{"formula": "tetragonal LaPdCuSn2", "sg": "P4/nmm", "case": "(100) face, 4.5 Å film", "xc": "rev-vdW-DF2", "density of states within about 0.2 eV of the Fermi level [states/eV per atom]": 0.759}
{"formula": "SrInN", "case": "(100) film, about 10 Å thick (on the ordered crystal's own axes), with Tl for the outermost In", "xc": "HSE06", "density of states within about 0.2 eV of the Fermi level [states/eV per atom]": 0.238}
{"formula": "MgRhCuSn", "sg": "F-43m", "xc": "HSE06", "density of states within about 0.2 eV of the Fermi level [states/eV per atom]": 0.317, "mean Fermi velocity [10⁵ m/s]": 10.24}
{"formula": "TaNb2Co9", "case": "(0001) film, about 12 Å thick (on the ordered crystal's own axes), with Pt for the outermost Co", "xc": "optB86b-vdW", "density of states within about 0.2 eV of the Fermi level [states/eV per atom]": 0.848, "spin polarisation near the Fermi level [%]": 1.00, "largest spin moment on one atom [μB]": 0.368}
{"formula": "orthorhombic Zr5C4N", "sg": "Immm", "case": "(010) face, 4.6 Å film", "xc": "HSE06", "density of states within about 0.2 eV of the Fermi level [states/eV per atom]": 0.220}
{"formula": "hexagonal ZrPo", "sg": "P6_3/mmc", "xc": "r2SCAN+SOC", "density of states within about 0.2 eV of the Fermi level [states/eV per atom]": 0.336}
{"formula": "hexagonal Sc3Ir2In3", "sg": "P-62m", "xc": "HSE06", "density of states within about 0.2 eV of the Fermi level [states/eV per atom]": 0.550}
{"formula": "Ba2RhNi", "sg": "R3m", "case": "(11-20) surface, 8.5 Å film", "xc": "r2SCAN+rVV10", "density of states within about 0.2 eV of the Fermi level [states/eV per atom]": 0.786, "spin polarisation near the Fermi level [%]": -13.62, "largest spin moment on one atom [μB]": 0.722}